Calculated properties

[LDA] α-In2Se3-type monolayer of In2S3 in its polar form, the polar form is taken with its fourfold metal below and sixfold above, in an applied vertical field D/ε0, positive upward, atoms held fixed (remark: not checked against measurements): out-of-plane electronic polarizability per area over ε0 (slope of the potential step against the field) = 7.79 Å
[r2SCAN+rVV10] otherwise clean GaN(10-10), with one Al atom in the nearest like top site that isn't bonded to the site, reaction CH3* + H* → CH4(g) (recombinative desorption) at two bonded surface atoms (Ga-CH3 and N-H), 1.32 nm² slab cell (remark: not checked against measurements): reaction energy (to the separated products) = 1.66 eV, reaction energy (to the adsorbed products, before desorption) = 1.40 eV, desorption energy of the gaseous product = 0.26 eV
[optB88-vdW//rev-vdW-DF2] adsorbed CH3OH on Si-terminated CoSi2(111) (remark: the same calculation in rev-vdW-DF2 missed its lab check on binding energies): harmonic free energy of adsorption at 10 Pa (200 °C) = 0.62 eV, harmonic free energy of adsorption at 10 Pa (300 °C) = 0.85 eV, harmonic free energy of adsorption at 10 Pa (400 °C) = 1.08 eV
[B3LYP-D4/C-PCM] aqueous Si(OH)3-OH, before any attack on the bond shown by the dash: Si-O distance (bond to the leaving group) = 1.635 Å
[B2GP-PLYP-D3(BJ)//ωB97X-D3(BJ)] the gas-phase dissociation MoOFCl → MoOF + Cl (remark: not checked against measurements): bond dissociation energy at 0 K = 4.37 eV
[LAK on r2SCAN geometries] a-InZnO (In:Zn = 1:2), Zn atom (bonded to 4 O; 3.84 Å from the defect) at an O vacancy (charge +2; the missing O was bonded to 3 In and 2 Zn; nearest metals Zn at 2.2 Å, In at 2.4 Å, In at 2.4 Å, Zn at 2.4 Å and In at 2.6 Å) (remark: such values missed their lab check; a learned potential made the glass): quadrupole coupling C_Q of ⁶⁷Zn = 32.0 MHz
[r2SCAN] zinc blende indium phosphide (space group F-43m, cubic), In self-interstitial, charge +1, atom: P with 5 In at 2.57 to 2.70 Å, 2.7 Å from the defect: Bader charge of P (ground state) = -0.85 e, change in the Bader charge of P (from the perfect crystal) = -0.03 e
[rev-vdW-DF2] double-layer α-In2Se3 with an AcBbA lower layer (4-fold side up) and a BcCaB upper layer (4-fold side down), P⊥ = 2 GPa, sites bottom → top, anions uppercase (remark: not checked against measurements; a layer's own planes slip at some shifts, so it may keep its form only by symmetry): valence band maximum relative to the vacuum above = -6.520 eV, conduction band minimum relative to the vacuum above = -6.052 eV
[r2SCAN on HSE06 geometries] diamond cubic silicon, Mn substitutional, charge +1, spin 1, about Td symmetry, nucleus: Si with 3 Si at 2.35 Å and 1 Mn at 2.49 Å, 2.49 Å from the atom with the most spin, mean of 4 alike (remark: may be spin-contaminated; the isotropic part lacks core polarization): isotropic ²⁹Si hyperfine coupling a = 55.1 MHz, axial ²⁹Si hyperfine coupling b (A∥ = a + 2b) = 11.9 MHz
[scalar-relativistic ωB97M-V] pair of neutral Sr and Au atoms in vacuum, lowest state found, classical two-body scattering using the repulsive portion of V(R), COM collision energy (remark: not checked against measurements): momentum-transfer cross section (at 100 eV) = 5.20 Å², momentum-transfer cross section (at 300 eV) = 3.39 Å², momentum-transfer cross section (at 1000 eV) = 1.96 Å², momentum-transfer cross section (at 3000 eV) = 1.08 Å²
[r2SCAN] InGaZnO4 (R3m) with Ce on 11.1% of the Ga sites (1.4×10²¹ cm⁻³), crystal with Ga and Zn in separate layers, periodic array of neutral dopants, at the undoped r2SCAN lattice, site symmetry m (remark: not checked against measurements): magnetic moment per dopant = 0.86 μB
[ωB97M-V/SMD//B3LYP-D4] H3PO4-assisted hydrolysis of the Si–O bond in the silicon oxynitride cluster model SiF3-OSi(NH2)3 in aqueous solution, 3 additional explicit water molecules, 1 M etchant, associative mechanism (remark: this method missed its lab check; the change with temperature is unreliable): Gibbs energy barrier at 80 °C (largest rise from the reactants or any minimum reached first) = 34.0 kJ/mol, log10 of the Eyring rate per bond in s⁻¹ (80 °C, 1 mol/L of etchant) = 7.8, Gibbs energy barrier at 160 °C (largest rise from the reactants or any minimum reached first) = 42.0 kJ/mol, log10 of the Eyring rate per bond in s⁻¹ (160 °C, 1 mol/L of etchant) = 7.9